{"compound": "ScTi3Sn7SbO16", "space_group": "P2/m, #10", "method": "r2SCAN", "average surface energy of the equilibrium crystal shape [J/m2]": 0.43, "percentage area of the main crystallographic form in the equilibrium habit [%]": 21, "flatness of the Wulff polyhedron": 1.01, "particle elongation (Gibbs–Wulff construction)": 2.3, "sphericity (Wulff construction)": 0.87, "formation energy of a 5-nanometer particle [eV atom⁻¹]": -2.162}
{"compound": "Zn4Fe2O7", "space_group": "P2/m, #10", "method": "r2SCAN+U", "average surface energy of the equilibrium crystal shape [J/m2]": 0.44, "percentage area of the main crystallographic form in the equilibrium habit [%]": 38, "flatness of the Wulff polyhedron": 1.47, "particle elongation (Gibbs–Wulff construction)": 1.94, "sphericity (Wulff construction)": 0.80, "formation energy of a 5-nanometer particle [eV atom⁻¹]": -1.500}
{"compound": "LiCu", "space_group": "P4/nmm, #129", "method": "r2SCAN+rVV10", "remark": "with most of the surface rearranged", "average surface energy of the equilibrium crystal shape [J/m2]": 0.84, "percentage area of the main crystallographic form in the equilibrium habit [%]": 28, "flatness of the Wulff polyhedron": 1.14, "particle elongation (Gibbs–Wulff construction)": 1, "sphericity (Wulff construction)": 0.96, "formation energy of a 5-nanometer particle [eV atom⁻¹]": 0.141}
{"compound": "Hf4Sn2N3", "space_group": "P-3m1, #164", "method": "r2SCAN", "average surface energy of the equilibrium crystal shape [J/m2]": 0.48, "percentage area of the main crystallographic form in the equilibrium habit [%]": 74, "flatness of the Wulff polyhedron": 5.54, "particle elongation (Gibbs–Wulff construction)": 1, "sphericity (Wulff construction)": 0.57, "formation energy of a 5-nanometer particle [eV atom⁻¹]": -1.171}
{"compound": "NaPt", "space_group": "P-6m2, #187", "system": "face: (0 0 1)", "method": "r2SCAN", "remark": "with most of the surface rearranged", "average surface energy of the equilibrium crystal shape [J/m2]": 0.41, "percentage area of the main crystallographic form in the equilibrium habit [%]": 64, "flatness of the Wulff polyhedron": 1, "particle elongation (Gibbs–Wulff construction)": 2.16, "sphericity (Wulff construction)": 0.88, "formation energy of a 5-nanometer particle [eV atom⁻¹]": -0.172}
{"compound": "B3AsO6", "space_group": "P2_12_12_1, #19", "method": "r2SCAN+rVV10", "remark": "with most of the surface rearranged", "average surface energy of the equilibrium crystal shape [J/m2]": 0.36, "percentage area of the main crystallographic form in the equilibrium habit [%]": 38, "flatness of the Wulff polyhedron": 1.57, "sphericity (Wulff construction)": 0.84, "formation energy of a 5-nanometer particle [eV atom⁻¹]": -2.164}
{"compound": "Sc15Hf11N27", "space_group": "P3m1, #156", "method": "r2SCAN+rVV10", "average surface energy of the equilibrium crystal shape [J/m2]": 0.92, "percentage area of the main crystallographic form in the equilibrium habit [%]": 79, "flatness of the Wulff polyhedron": 7.06, "particle elongation (Gibbs–Wulff construction)": 1, "sphericity (Wulff construction)": 0.51, "formation energy of a 5-nanometer particle [eV atom⁻¹]": -2.004}
{"compound": "Gd3Sb5O12", "space_group": "I-43m, #217", "system": "face: (2 1 0)", "method": "r2SCAN", "average surface energy of the equilibrium crystal shape [J/m2]": 0.83, "flatness of the Wulff polyhedron": 1, "particle elongation (Gibbs–Wulff construction)": 1, "formation energy of a 5-nanometer particle [eV atom⁻¹]": -2.261}
{"compound": "LaZrAs2", "space_group": "R-3m, #166", "method": "r2SCAN", "average surface energy of the equilibrium crystal shape [J/m2]": 0.71, "percentage area of the main crystallographic form in the equilibrium habit [%]": 100, "flatness of the Wulff polyhedron": 1, "particle elongation (Gibbs–Wulff construction)": 1.02, "sphericity (Wulff construction)": 0.81, "formation energy of a 5-nanometer particle [eV atom⁻¹]": -1.394}
{"compound": "CsCu6O8", "space_group": "Pmmm, #47", "method": "r2SCAN", "average surface energy of the equilibrium crystal shape [J/m2]": 0.33, "percentage area of the main crystallographic form in the equilibrium habit [%]": 64, "flatness of the Wulff polyhedron": 4.9, "particle elongation (Gibbs–Wulff construction)": 1.03, "sphericity (Wulff construction)": 0.62, "formation energy of a 5-nanometer particle [eV atom⁻¹]": -0.737}
{"compound": "Ba3MgZn2O6", "space_group": "P3_112, #151", "method": "r2SCAN", "remark": "with most of the surface rearranged", "average surface energy of the equilibrium crystal shape [J/m2]": 0.95, "percentage area of the main crystallographic form in the equilibrium habit [%]": 58, "flatness of the Wulff polyhedron": 1.03, "particle elongation (Gibbs–Wulff construction)": 1, "sphericity (Wulff construction)": 0.95, "formation energy of a 5-nanometer particle [eV atom⁻¹]": -2.321}
{"compound": "Co2Ni6Be3ZnSi4", "space_group": "F-43m, #216", "method": "r2SCAN", "average surface energy of the equilibrium crystal shape [J/m2]": 1.73, "flatness of the Wulff polyhedron": 1, "particle elongation (Gibbs–Wulff construction)": 1, "formation energy of a 5-nanometer particle [eV atom⁻¹]": -0.300}